half-Heusler MgAuSn (F-43m), +2.4% uniaxial strain along [110] by PBE+D3+SOC → density of states within about 0.2 eV of the Fermi energy 0.338 states/eV per atom, mean Fermi speed 9.308 10⁵ m/s